First-principles data

gaseous SiF3 was studied in PBE0-D3(BJ), where its Si-F bond length (central atom to ligand) equals 1.581 Å, its intrinsic atomic orbital partial charge on the central silicon equals 1.63 e and its net atomic charge of the central silicon atom by Bader partitioning equals 2.55 e.
gaseous SiF4(NMe3) was studied in PBE0-D3(BJ), where its Si-F bond length (central atom to ligand) equals 1.598 Å, its Si-N bond length (central atom to ligand) equals 2.113 Å, its intrinsic atomic orbital partial charge on the central silicon equals 2.02 e and its net atomic charge of the central silicon atom by Bader partitioning equals 3.33 e.
Within ωB97X-D3(BJ), gaseous SiF2ClI (name: chlorodifluoroiodosilane) is found to have a distance from central Si to ligand F of 1.579 Å, a Si-Cl internuclear distance of 2.012 Å, a Si-I internuclear distance of 2.375 Å, an angle between the Si–Cl and Si–F bonds of 109 °, an angle between the Si–Cl and Si–I bonds of 112 ° and a F–Si–F valence angle of 107 °.
Within ωB97X-D3(BJ), the gas-phase reaction MoO2Br2 + SiF(OSiH3)3 → MoO(OSi(OSiH3)3)Br2F (second reactant: a molecular model of a fluoride; surface modeled: silica) (remark: the new group bends back onto the metal, which a surface may not allow) is found to have a product Si-F distance for the bond that was broken of 3.22 Å, a Si–F Mayer bond order in the product (broken bond) of 0.00, a Mo-F distance in the product (new bond) of 1.87 Å, a Mayer bond order between the newly bonded Mo and F atoms in the product of 0.90, a Si-O distance in the product (new bond) of 1.66 Å and a Mayer bond order between the newly bonded Si and O atoms in the product of 1.04.
gaseous SiFBr2⁻ (singlet, anion of: dibromofluorosilyl radical) was studied in ωB97X-D3(BJ), where its Si-F internuclear distance equals 1.650 Å, its distance from central Si to ligand Br equals 2.393 Å, its Br–Si–Br valence angle equals 97 ° and its angle between the Si–Br and Si–F bonds equals 96 °.
the intermediate in the aqueous cleavage of the Si-F bond of Si(OSiH3)3-F (a cluster model of fluorinated SiO2) by water (helped by HF) (3 further explicit waters, etchant at 1 mol/L, associative path; at this point: adduct) was studied in B3LYP-D4/C-PCM, where its internuclear distance of the scissile Si–F bond to the leaving group equals 1.751 Å.
Within ωB97X-D3(BJ), the gas-phase formation of SiHF3 and AlH2F from SiF4 and AlH3 via ligand exchange is found to have a distance between the Si and F atoms of the reacting bond in the first reactant of 1.57 Å, a BO_Mayer(Si–F) of the reacting bond in reactant 1 of 1.20, a Si Hirshfeld charge (first reactant) of 0.69 e, a r(Al-H) for the reacting bond of reactant 2 of 1.59 Å, a MBO(Al–H) for the reacting bond in the second reactant of 0.95 and a Hirshfeld charge of the aluminum atom in the second reactant of 0.49 e.
the reactant-side complex (gas-phase ligand exchange, InF3 + SiH3N(CH3)2 → In(N(CH3)2)F2 + SiH3F) (spin-zero state) was studied in ωB97X-D3(BJ), where its separation of the silicon and fluorine atoms between which the reaction forms a bond equals 3.09 Å and its Si-F Mayer bond order (bond formed by the reaction) equals 0.04.
Within ωB97X-D3(BJ), the gas-phase formation of SiF3CH2CH3 and Zn(C2H5)F from SiF4 and Zn(C2H5)2 via ligand exchange is found to have a distance between the Si and F atoms of the reacting bond in the first reactant of 1.57 Å, a BO_Mayer(Si–F) of the reacting bond in reactant 1 of 1.20, a Si Hirshfeld charge (first reactant) of 0.69 e, a r(Zn-C) for the reacting bond of reactant 2 of 1.96 Å, a MBO(Zn–C) for the reacting bond in the second reactant of 0.97 and a Hirshfeld charge of the zinc atom in the second reactant of 0.48 e.
gaseous SiF⁻ (triplet, anion of: fluorosilylidyne radical) was studied in ωB97X-D3(BJ), where its Si-F internuclear distance equals 1.697 Å.
Within ωB97X-D3(BJ), gaseous SiF3(OH) (name: trifluoro(hydroxy)silane) is found to have a distance from central Si to ligand F of 1.578 Å, a Si-O internuclear distance of 1.609 Å, a minimum F-Si-F angle of 107 °, a maximum bond angle θ(F-Si-F) of 109 °, a smallest fluorine–silicon–oxygen angle of 108 ° and a maximum F-Si-O angle of 112 °.
Within ωB97X-D3(BJ), gaseous SiF(SH) (name: fluoro(sulfanyl)silicon) is found to have a Si-F internuclear distance of 1.617 Å, a Si-S internuclear distance of 2.134 Å and an angle between the Si–F and Si–S bonds of 98 °.
gaseous SiF2(OEt)⁻ (singlet, anion of: ethoxodifluorosilicon) was studied in ωB97X-D3(BJ), where its distance from central Si to ligand F equals 1.691 Å, its Si-O internuclear distance equals 1.720 Å, its F–Si–F valence angle equals 95 ° and its angle between the Si–F and Si–O bonds equals 98 °.
Within ωB97X-D3(BJ), the transition state of the gas-phase ligand exchange TaF5 + SiCl4 → TaClF4 + SiCl3F (singlet path) is found to have a forming Si–F bond length of 1.79 Å and a MBO(Si···F) for the bond being formed of 0.65.
the transition structure for the gas-phase conversion of MoOF4 and Si(OCH3)(OSiH3)3 into MoO(CH3O)F3 and SiF(OSiH3)3 (singlet path; second reactant: a molecular model of a methoxy group; surface modeled: silica) was studied in ωB97X-D3(BJ), where its forming Si–F bond length equals 1.82 Å and its MBO(Si···F) for the bond being formed equals 0.58.
Within B3LYP-D4/C-PCM, the SiH(SiH3)2–F molecule in an aqueous medium (starting species, no attack yet on the dash-marked bond) is found to have an internuclear distance of the scissile Si–F bond to the leaving group of 1.648 Å.